First-principles data

[DFT (r2SCAN)] S2 Te1 Zn3 (Cc): total (electronic + ionic) dielectric constant = 9.6
[DFT (r2SCAN)] Al1 Ba1 F6 In1 (P3m1): total (electronic + ionic) dielectric constant = 21.8
[DFT (r2SCAN)] β-Ba2TiO4: total (electronic + ionic) dielectric constant = 14.5
[DFT (r2SCAN)] Rh1 Sb1 Se1 (P2_13): total (electronic + ionic) dielectric constant = 24.9
[r²SCAN+U and HSE06] Ca1 Mg6 O8 V1 (P4/mmm): total (electronic + ionic) dielectric constant = 12.1
[r²SCAN+U and HSE06] orthorhombic perovskite LaCrO3: total (electronic + ionic) dielectric constant = 21.9
[r²SCAN and HSE06] Cu1 F3 (Im-3): total (electronic + ionic) dielectric constant = 6.9
[r²SCAN and r²SCAN+rVV10] Ga1 H8 Li1 N4 (P2_1): total (electronic + ionic) dielectric constant = 4.4
[DFT (r2SCAN)] HgAl2S4 (Fd-3m): total (electronic + ionic) dielectric constant = 13.4
[r²SCAN+U and HSE06] MnB2S4O16 (P21/c): total (electronic + ionic) dielectric constant = 5.2
[DFT (r2SCAN)] Sr2InTaO6 (P21/c): total (electronic + ionic) dielectric constant = 22.3
[r²SCAN and r²SCAN+rVV10] BiSbTe2S (R3m): total (electronic + ionic) dielectric constant = 84.8